First-principles data

SnZrSe4 (I-4) (+3% biaxial strain in the (001) plane, other dimensions held) was studied in GLLB-SC, where its hole mass (harmonic mean over directions) equals 1.117 m_e.
Within GGA-PBE, lanthanum lutetium oxide (P3m1) (remark: doubtful) is found to have a hole mass (harmonic mean over directions) of 1.138 m_e.
AlB<sub>3</sub>P<sub>4</sub> (Imm2) was studied in PBE+D3(BJ), where its hole mass (harmonic mean over directions) equals 0.487 m_e.
Cd<sub>4</sub>S<sub>3</sub>Se (P-43m) (-1% uniaxial strain along [110]) was studied in GGA-PBE, where its hole mass (harmonic mean over directions) equals 0.249 m_e, its energy relative to the unstrained cell equals 0.514 meV/atom and its uniaxial stress, positive in tension equals -0.473 GPa.
Within r2SCAN+D3(BJ), β-Li2SO4 (P21/c) (-0.75% uniaxial strain along [010]) (remark: doubtful) is found to have a hole mass (harmonic mean over directions) of 6.491 m_e.
Within GGA-PBEsol, Pb2HfZrO6 (R3m) (+1% uniaxial strain along [11-20], other dimensions held) (remark: doubtful) is found to have a hole mass (harmonic mean over directions) of 0.844 m_e.
H<sub>2</sub>CdGeO<sub>4</sub> (Pm) was studied in GGA-PBE, where its hole mass (harmonic mean over directions) equals 1.499 m_e.
Within GFN1-xTB (tight binding), GeSi2N4 (P21/m) (+1.6% biaxial strain in the (001) plane, other dimensions held) is found to have a hole mass (harmonic mean over directions) of 2.059 m_e, an energy relative to the unstrained cell of 7.187 meV/atom and a mean in-plane stress, positive in tension of 5.913 GPa.
Ti5SiN8 (F-43m) was studied in r²SCAN, where its hole mass (harmonic mean over directions) equals 0.684 m_e.
Within PBE+D3(BJ), MgZnAsI (P3m1) (remark: doubtful) is found to have a hole mass (harmonic mean over directions) of 0.114 m_e.
PbTi<sub>2</sub>SnO<sub>6</sub> (P4mm) was studied in WC, where its hole mass (harmonic mean over directions) equals 0.455 m_e.
CuGaSSe (Cc) (at 8 GPa) was studied in GGA-PBE, where its hole mass (harmonic mean over directions) equals 0.290 m_e.